When monoclinic LaTeO4F(110) surface (No. 12) (film thickness 11.8 Å) is calculated with HISS, the electron affinity is 4.65 eV.
When the (001) surface of BaSiO3 (P212121) (12.4 Å film) is calculated with r²SCAN, the electron affinity is 0.55 eV.
We ran GGA-PBEsol on tetragonal AlN(110) surface (No. 136) (film thickness 9.4 Å) and found that its electron affinity is 3.47 eV. Measurements on AlN (P63mc) find an electron affinity of 1.9 eV.
We ran GGA-PBEsol on the (010) surface of Cd4SSe3 (C2/m) (7.9 Å film) and found that its electron affinity is 4.98 eV.